Computed values

Q: What does DFT (r2SCAN) give for V2FeGa in F-43m?
A: The ω_p is 1.50 eV, the root-mean-square Fermi velocity is 3.13 ×10⁵ m/s, the figure of merit ρ_0λ is 69.3 ×10⁻¹⁶ Ω m² and the spin polarization of the current is -24 %.

Task: estimate the DFT (r2SCAN) result for MgPd3In3 in R-3m, #166.
Answer: 400–700 nm absorption cross section per volume of a sphere in water in the small-particle limit 32 μm²/μm³ and 700–1350 nm absorption cross section per volume of a sphere in water in the small-particle limit 2.9 μm²/μm³

Q: What does DFT (r2SCAN) give for Ca2IrCu3 in R-3m, #166?
A: The resistivity–mean free path product along the worst axis is 20.6 ×10⁻¹⁶ Ω m².

Q: What does DFT (r2SCAN) give for NbPd2Pt in Pmmn?
A: The mean atoms-in-molecules (AIM) charge on Nb is 1.58 e, the mean atoms-in-molecules (AIM) charge on Pd is -0.37 e and the mean atoms-in-molecules (AIM) charge on Pt is -0.84 e.

Task: estimate the DFT (r2SCAN) result for Fe2SiP in Pmc2_1, #26.
Answer: mean atoms-in-molecules (AIM) charge on Fe 0.11 e, mean atoms-in-molecules (AIM) charge on Si 0.37 e and mean atoms-in-molecules (AIM) charge on P -0.59 e

Task: estimate the DFT (r2SCAN) result for Y8C3As2 in C2/m.
Answer: PDOS(E_F) of yttrium 4d orbitals per eV per atom of Y 0.60, PDOS(E_F) of carbon 2p orbitals per eV per atom of C 0.085, PDOS(E_F) of arsenic 4s orbitals per eV per atom of As 0.011 and PDOS(E_F) of arsenic 4p orbitals per eV per atom of As 0.11

Task: estimate the DFT (r2SCAN) result for Y2CuAu in P2_1/m, #11.
Answer: d_NN(Cu–Au) 2.83 Å, d_NN(Y–Cu) 2.95 Å and d_NN(Y–Au) 2.97 Å

Q: What does DFT (r2SCAN) give for Sr10Si6F in I-42m, #121?
A: The electronic density of states at the Fermi level N(E_F) is 0.40 per eV per atom.

Q: What does r2SCAN+U give for Li2CuBr4 in C2/m, #12?
A: The mean local plus induced spin moment per Cu atom is 1 μB.

Task: estimate the DFT (r2SCAN) result for SmTbO2Te in I4mm, #107.
Answer: volume 19.9 Å3/atom

Task: estimate the DFT (r2SCAN) result for TiMnB in P-62m, #189.
Answer: 3d-projected electron count per Ti site in the occupied bands 2.9, Ti 3d-band center vs. E_F (occupied states) -2.12 eV, 3d-projected electron count per Mn site in the occupied bands 5.8, Mn 3d-band center vs. E_F (occupied states) -2.45 eV, 2p-projected electron count per B site in the occupied bands 2.8 and B 2p-band center vs. E_F (occupied states) -3.09 eV

Q: What does DFT (r2SCAN) give for VRh2Ir in Ama2, #40?
A: The bare intraband plasma frequency ħω_p is 4.92 eV, the smallest eigenvalue of the unscreened plasma frequency tensor is 4.81 eV, the lowest volume plasmon energy E_p is 10.53 eV, the solar absorptivity of the opaque material is 32 %, the visible transmittance T_vis at a film thickness of 10 nm is 5 % and the width of the energy range where the principal components of Re ε differ in sign is 0.00 eV.